| crystal | space group | method | energy of formation [eV/atom] |
|---|---|---|---|
| cubic Al16Hf6Pd7 | #225 | r2SCAN | -0.75 |